Compound  Symmetry  Method  Remark  Result
ordered Mg0.6Hg0.4Se  I-4m2  HSE06+SOC  -  undoped a-axis Seebeck coefficient at 900 K -453 μV K⁻¹; thermoelectric power of the undoped crystal parallel to the c axis at 900 K -791 μV K⁻¹
Bi2OSe2  P4/nmm  HSE06+SOC  -  Seebeck coefficient at zero doping and T = 300 K -252 μV K⁻¹; Seebeck coefficient at zero doping and T = 600 K -140 μV K⁻¹; Seebeck coefficient at zero doping and T = 900 K -93 μV K⁻¹
TlSmSe2  R-3m  r2SCAN+SOC  -  Seebeck coefficient at zero doping and T = 900 K 306 μV K⁻¹
ordered Ge0.1875Si0.8125  P1  r2SCAN+SOC  The undoped crystal's own electrons and holes change the coefficient by 10 μV/K or more up to 10¹⁹ per cm³ at 900 K, and the second set's often at heavier doping and lower temperature too. Those values hang on the gap, and on giving electrons and holes the same relaxation time. r2SCAN usually makes a gap too narrow. HSE06 gives these bands a gap of 1.06 eV  Seebeck coefficient at zero doping and T = 600 K -48 μV K⁻¹; Seebeck coefficient at zero doping and T = 900 K -13 μV K⁻¹